When a (100) slab of Ti3SnC (titanium tin carbide) [P4/mbm] (5.9 Å thin film) is calculated with r2SCAN+SOC, the density of states within about 0.2 eV of the Fermi level is 1.192 states/eV per atom. We ran DFT-PBEsol on the (11-20) surface of NiAgF2 [R-3m] (4.4 Å film) (remark: doubtful) and found that its density of states within about 0.2 eV of the Fermi level is 0.344 states/eV per atom and its spin polarisation near the Fermi level is -82.45 %. When the (11-20) intermetallic SrNiCu2 surface [R-3m] (8.2 Å thin film) is calculated with TM, the density of states within about 0.2 eV of the Fermi level is 0.523 states/eV per atom. We ran DFT-PBEsol on MoPt5 [P-62m] and found that its density of states within about 0.2 eV of the Fermi level is 1.184 states/eV per atom, its shear modulus (Hill average) is 76.82 GPa, its Young's modulus (Hill average) is 212.2 GPa, its elastic constant C11 is 445.6 GPa, its elastic constant C12 is 219.4 GPa and its elastic constant C13 is 222.7 GPa. We ran DFT (r2SCAN) on the (100) Co3NiSiGe surface [Pmn21] (7.4 Å thin film) and found that its density of states within about 0.2 eV of the Fermi level is 0.540 states/eV per atom, its spin polarisation near the Fermi level is -31.79 % and its largest spin moment on one atom is 1.732 μB. We ran r2SCAN+D3(BJ) on the (11-20) intermetallic AgAuCuSn surface [P3m1] (6.3 Å thin film) (remark: doubtful) and found that its density of states within about 0.2 eV of the Fermi level is 0.341 states/eV per atom. When a (110) slab of intermetallic YPd2Sn (approximately 7 Å thick, with Ni on the outermost Pd sites) is calculated with DFT (r2SCAN), the density of states within about 0.2 eV of the Fermi level is 0.516 states/eV per atom. We ran DFT (LDA) on intermetallic Ta2MnFe [P4/mmm] and found that its density of states within about 0.2 eV of the Fermi level is 0.717 states/eV per atom, its mean Fermi velocity is 3.433 10⁵ m/s, its spin polarisation near the Fermi level is 53.86 % and its largest spin moment on one atom is 0.839 μB.